First-principles data

With DFT (LDA), we obtain for rock-salt vanadium carbide ((001) plane strained biaxially by +1%) a near-Fermi-level density of states (DOS, window half-width ≈ 0.2 eV) of 0.546 states/eV per atom, a mean Fermi velocity ⟨v_F⟩ of 4.788 10⁵ m/s, an E_strain of 3.659 meV/atom and an average in-plane stress (σ_xx + σ_yy)/2 (tensile > 0) of 7.780 GPa.